First-principles data

Compound  Symmetry  Case  Functional  Result  experiment
wurtzite beryllium selenide  P63mc, hexagonal  biaxially strained by -1.5% in the (11-20) plane  PBEsol  theoretical band gap 2.95 eV  unstrained BeSe (F-43m): band gap = 4.2 eV
Ti6PtGa intermetallic  Pm-3, cubic  -  r2SCAN  density 7.159 g/cm³; mean distance to the nearest neighbour 2.557 Å; lattice constant a 5.040 Å; mean distance from the Ga site to its 12 nearest neighbours 2.829 Å  -
Ga3NP2  Imm2, orthorhombic  -  r2SCAN  theoretical smallest direct gap 0.699 eV  -
La6InAgZn4 intermetallic  I4/mmm, tetragonal  fixed Y6InAgZn4 cell  r2SCAN  lowest optical phonon at the zone centre (negative if imaginary) -42.25 cm⁻¹  -